First-principles data

crystal, system, theory, remark, ⁷⁵As isotropic hyperfine coupling constant a_iso [MHz], ⁷⁵As dipolar hyperfine coupling A_dip (A∥ = A_iso + 2A_dip) [MHz]
GaAs (gallium monoarsenide), "chlorine substitutional on arsenic (Cl_As), charge +1, spin 1/2, about C3v symmetry, nucleus: As with 4 Ga at 2.44 to 2.46 Å, 2.46 Å from the atom with the most spin, mean of 3 alike", HSE06, this charge is never the stable one; the isotropic part lacks core polarization; in a test radical the isotropic part was over 25% off the all-electron value, 127, 14.8